Computed values

Compound & Space group & System & Functional & Remark & Result \\
\hline
AgCu3 & P4/mmm & neutral Ag vacancy, 32-atom cell & SOGGA & - & electronic DOS in a window of about ±0.4 eV centered on the Fermi energy 0.297 states/eV per atom \\
tetragonal Mg-Zr-In compound MgZr$_{2}$In & P4/mmm & Sn at the In position, on 1 of 8 sublattice sites & r2SCAN+SOC & - & electronic DOS in a window of about ±0.4 eV centered on the Fermi energy 0.778 states/eV per atom \\
orthorhombic Ni$_{7}$AgB$_{4}$ (nickel silver boride) & Immm & close dopant pair & r²SCAN & - & electronic DOS in a window of about ±0.4 eV centered on the Fermi energy 0.556 states/eV per atom; pair association energy (negative favors association) -0.085 eV \\
tetragonal ordered IrGa$_{0.2}$Al$_{0.8}$ & P4/mmm & neutral Al vacancy defect (site 2 of 2), supercell size: 40 atoms & LDA & - & electronic DOS in a window of about ±0.4 eV centered on the Fermi energy 0.174 states/eV per atom \\
tetragonal Pd-Au compound Pd$_{2}$Au & I4/mmm & neutral Pd vacancy defect, supercell size: 27 atoms & MS-PBEl & - & electronic DOS in a window of about ±0.4 eV centered on the Fermi energy 1.183 states/eV per atom \\
tetragonal Co-Ag-Al compound Co$_{2}$AgAl$_{3}$ & P4/mmm & - & LDA & - & electronic DOS in a window of about ±0.4 eV centered on the Fermi energy 0.481 states/eV per atom \\
hexagonal Sc$_{5}$Si$_{3}$ (scandium silicide) & P6$_{3}$/mcm & Cd at the Sc position (15-fold site), on 1 of 20 sublattice sites & r2SCAN+SOC & - & electronic DOS in a window of about ±0.4 eV centered on the Fermi energy 0.588 states/eV per atom \\
monoclinic ordered Sn$_{0.4}$Ge$_{0.6}$ & C2/m & Sb at the Ge position (site 2 of 3), on 1 of 18 sublattice sites & HISS & - & electronic DOS in a window of about ±0.4 eV centered on the Fermi energy 0.145 states/eV per atom \\
Nb2S & C2/m & Se substituting for S (site 1 of 2), 1 in 12 & PBEsol & - & electronic DOS in a window of about ±0.4 eV centered on the Fermi energy 0.586 states/eV per atom \\
orthorhombic Cu$_{2}$GeSe$_{3}$ & - & Bi at the Cu position, on 1 of 10 sublattice sites & r²SCAN & doubtful: the average over energy may be far from the value at the Fermi level itself, and can even change the other way & electronic DOS in a window of about ±0.4 eV centered on the Fermi energy 0.197 states/eV per atom \\
Mo2Zn9Al3 & P-3m1 & neutral Zn-on-Mo antisite, 42-atom cell & r²SCAN & doubtful: the average over energy may be far from the value at the Fermi level itself, and can even change the other way & electronic DOS in a window of about ±0.4 eV centered on the Fermi energy 0.245 states/eV per atom \\
cubic Ge$_{7}$C & P-43m & neutral C vacancy defect, supercell size: 32 atoms & GFN1-xTB (tight binding) & - & electronic DOS in a window of about ±0.4 eV centered on the Fermi energy 0.407 states/eV per atom \\
hexagonal CoMoP$_{2}$ (cobalt molybdenum phosphide) & P6$_{3}$/mmc & neutral Co vacancy defect, supercell size: 32 atoms & rMS-RPBEl & - & electronic DOS in a window of about ±0.4 eV centered on the Fermi energy 0.359 states/eV per atom \\
tetragonal U$_{2}$Cu$_{4}$As$_{5}$ (uranium copper arsenide) & I4/mmm & - & LDA & - & electronic DOS in a window of about ±0.4 eV centered on the Fermi energy 1.164 states/eV per atom; spin polarization around the Fermi energy 61.55 %; largest local magnetic moment (spin contribution) 1.529 μB \\
tetragonal Zr-Pd-Zn compound ZrPd$_{6}$Zn & P4/mmm & neutral Zn-on-Pd antisite defect (site 2 of 2), supercell size: 32 atoms & r2SCAN-L & - & electronic DOS in a window of about ±0.4 eV centered on the Fermi energy 0.465 states/eV per atom \\
orthorhombic Ca-Cu-Al compound Ca$_{4}$Cu$_{3}$Al & Pmm2 & Li at the Cu position (site 1 of 3), on 1 of 12 sublattice sites & rev-vdW-DF2 & - & electronic DOS in a window of about ±0.4 eV centered on the Fermi energy 0.671 states/eV per atom \\
Ti8ZnSb2 & C2/m & - & r2SCAN+D3(BJ) & - & electronic DOS in a window of about ±0.4 eV centered on the Fermi energy 1.039 states/eV per atom \\
monoclinic Sc$_{6}$O$_{5}$ (scandium oxide) & C2/m & N at the O position (site 3 of 3), on 1 of 15 sublattice sites & PBEsol & - & electronic DOS in a window of about ±0.4 eV centered on the Fermi energy 0.443 states/eV per atom \\
Sc5Pd2As & Fmmm & neutral As-on-Pd antisite, 32-atom cell & BEEF-vdW & - & electronic DOS in a window of about ±0.4 eV centered on the Fermi energy 1.024 states/eV per atom \\
In7Sn5 & Pmm2 & Al substituting for Sn (next to 6 In and 6 Sn), 20% Al & r²SCAN & doubtful & electronic DOS in a window of about ±0.4 eV centered on the Fermi energy 0.434 states/eV per atom \\
monoclinic Ta-Cr-Co compound Ta$_{4}$CrCo$_{7}$ & P2/m & far configuration & LDA & - & electronic DOS in a window of about ±0.4 eV centered on the Fermi energy 1.341 states/eV per atom \\
Ba4AuGa & P4/mmm & La substituting for Ba (next to 5 Ba and 4 Ga), 1 in 16 & HSE06 & - & electronic DOS in a window of about ±0.4 eV centered on the Fermi energy 0.832 states/eV per atom \\
trigonal SrMgPt$_{2}$Si$_{2}$ (strontium magnesium platinum silicide) & P-3m1 & neutral Sr vacancy defect, supercell size: 54 atoms & r²SCAN & - & electronic DOS in a window of about ±0.4 eV centered on the Fermi energy 0.379 states/eV per atom \\
L10 IrNb & - & Mo at the Ir position, on 1 of 16 sublattice sites & r2SCAN+SOC & - & electronic DOS in a window of about ±0.4 eV centered on the Fermi energy 0.768 states/eV per atom \\
orthorhombic Sr$_{2}$Rh$_{5}$Sb$_{4}$ (strontium rhodium antimonide) & Fmmm & Ge at the Sb position, on 1 of 12 sublattice sites & HSE06 & doubtful: a reported test of magnetic order or of stability may not show what is said of it & electronic DOS in a window of about ±0.4 eV centered on the Fermi energy 0.374 states/eV per atom \\
cubic Co$_{2}$FeSi (cobalt iron silicide) & Fm-3m & In at the Fe position, on 1 of 8 sublattice sites & HSEsol & - & electronic DOS in a window of about ±0.4 eV centered on the Fermi energy 0.118 states/eV per atom; spin polarization around the Fermi energy 96.60 %; total magnetization of the cell 43 μB; largest local magnetic moment (spin contribution) 3.286 μB \\
trigonal Hf$_{5}$Mo$_{5}$Ge$_{6}$ (hafnium molybdenum germanide) & P321 & Al at the Ge position (next to 2 Ge, 5 Hf and 4 Mo), on 1 of 12 sublattice sites & HSE06 & doubtful: the average over energy may be far from the value at the Fermi level itself, and can even change the other way & electronic DOS in a window of about ±0.4 eV centered on the Fermi energy 0.446 states/eV per atom \\
rhombohedral Ti$_{2}$InN (titanium indium nitride) & R-3m & Ga at the In position, on 1 of 7 sublattice sites & mBEEF & - & electronic DOS in a window of about ±0.4 eV centered on the Fermi energy 0.531 states/eV per atom \\
hexagonal ordered Ba$_{0.75}$Sr$_{0.25}$ & P-6m2 & La at the Ba position (next to 12 Ba), on 1 of 27 sublattice sites & WC & - & electronic DOS in a window of about ±0.4 eV centered on the Fermi energy 1.470 states/eV per atom \\
orthorhombic YB$_{2}$C & Pbam & N at the B position (next to 1 B and 2 C), on 1 of 16 sublattice sites & BEEF-vdW & - & electronic DOS in a window of about ±0.4 eV centered on the Fermi energy 0.221 states/eV per atom \\
monoclinic Zr-Ir-Rh-Co compound Zr$_{8}$Ir$_{3}$Rh$_{3}$Co$_{2}$ & Cm & - & r²SCAN & - & electronic DOS in a window of about ±0.4 eV centered on the Fermi energy 0.617 states/eV per atom; excess enthalpy over a mechanical mixture of Pm Zr$_{4}$Rh$_{3}$Co and Pm Zr$_{4}$Ir$_{3}$Co -10.31 meV per atom \\
orthorhombic UWB$_{4}$ (uranium tungsten boride) & Cmmm & neutral O interstitial defect, supercell size: 24 atoms & LDA & - & electronic DOS in a window of about ±0.4 eV centered on the Fermi energy 0.815 states/eV per atom; largest local magnetic moment (spin contribution) 0.000 μB \\